the reaction Ru(Me-amd)2(CO)2* → Ru(Me-amd)(CO)2* + Me-amd* on Ru(10-15) precovered with 10.6 B per nm², 1.69 nm² cell, Me-amd: N,N'-dimethylacetamidinate by rev-vdW-DF2 (remark: this method missed its lab check on clean surfaces' barriers; the surface itself rearranges; the search may have missed a lower arrangement of the layer; only an estimate, as no saddle converged) -> apparent activation barrier, referenced to the gas-phase reactant -3.14 eV